Compound & System & Functional & Nearest-neighbour Ru–F distance, charge state +2 [angstrom] & Nearest-neighbour Ru–F distance, charge state +1 [angstrom] & Nearest-neighbour Ru–F distance, charge state 0 [angstrom] & Nearest-neighbour Ru–F distance, charge state -1 [angstrom] & Nearest-neighbour Ru–F distance, charge state -2 [angstrom] \\
\hline
rhombohedral aluminum fluoride & Ru interstitial & DFT-HSE06 & 2.03 & 2.21 & 2.01 & 2.06 & 2.04 \\